{"formula": "GaPt3B", "sg": "R32", "case": "(0001) surface", "xc": "r²SCAN", "surface energy per unit area [J m-2]": 1.14}
{"formula": "SrP6N12H4", "sg": "Cmce", "xc": "r2SCAN+rVV10", "formation enthalpy [eV atom⁻¹]": -0.73}
{"formula": "LiGaGeO4", "sg": "Imma", "xc": "HSE06", "theoretical smallest direct band-gap energy E_g,dir [eV]": 5.43, "theoretical E_g (with SOC) [eV]": 5.38, "density [g/cc]": 5.15, "energy above the convex hull of competing phases [meV atom⁻¹]": 34}
{"formula": "HgAu2Mg3", "sg": "P4/mmm", "xc": "r²SCAN", "compression modulus [GPa]": 76}